4H-carborundum (space group P63mc), Mg–Ti complex (Mg(Si)–Ti(Si)), 4H polytype, charge 0, spin 1, on the quasi-cubic site of Si and the quasi-cubic site of Si, about C1 symmetry, nucleus: C with 3 Si at 1.85 to 1.87 Å and 1 Mg at 2.14 Å, with the most spin | DD-PBE0 on HSE06 geometries (remark: the ground state is unsure) | isotropic ¹³C hyperfine coupling constant: 16.9 MHz | anisotropic ¹³C HFC A_aniso (A∥ = A_iso + 2A_aniso): 21.8 MHz | local spin population from Voronoi analysis: 0.463 electrons
C (carbon) (space group Fd-3m), Ge–N complex (Ge(C)–N(C)), charge 0, spin 1/2, about Cs symmetry, nucleus: C with 3 C at 1.49 Å, with the most spin | hybrid DFT (HSE06) | isotropic ¹³C hyperfine coupling constant: 181 MHz | anisotropic ¹³C HFC A_aniso (A∥ = A_iso + 2A_aniso): 68.4 MHz | local spin population from Voronoi analysis: 0.574 electrons | PAW-sphere s spin population of the atom: 0.037 electrons | local p-channel spin population (PAW-sphere projection): 0.372 electrons